Simulation summary

PtCuGaIn in F-43m was studied in mBEEF, where its theoretical energy band gap equals 0.00 eV.

CaO₆I₂ in #15 was studied in DD-r²SCANH, where its theoretical minimum vertical band gap equals 5.975 eV.